DFT results

Task: estimate the r²SCAN ΔSCF result for an In atom (neighbours O at 2.06, 2.10, 2.10, 2.14, 2.20 and 2.56 Å; nearest metal Ga at 3.10 Å; 2.64 Å from the defect) at interstitial H (charge +1; as a hydroxyl; nearest metals In at 2.6 Å, In at 2.6 Å, Ga at 2.8 Å, Zn at 3.1 Å and In at 3.1 Å) in low-density non-crystalline InGaZnO₄ (mass density 5.53 g/cm³) (remark: not checked against measurements; a learned potential made the glass; includes a lasting rearrangement of the glass; without the cell's charged background, about 0.2 eV higher per unit of positive charge).
Answer: core-level In 3d binding-energy shift (relative to its element's mean in the defect-free film) -0.28 eV